DFT results

formula & space group & functional & E$_{form}$ [eV atom⁻¹] & experiment \\
\hline
SbO$_2$ & I4$_1$/amd & r2SCAN & -1.26 & SbO2 (phase not stated): formation enthalpy -113.5 kcal/mol (298 K) \\